compound & space group & functional & remark & p-type Fermi-level pinning energy relative to the valence band maximum [eV] & n-type doping limit below the CBM [eV] \\
\hline
BeAs2 & C2/c & r²SCAN with HSE06 band edges & only lower bounds & -0.82 & -0.68 \\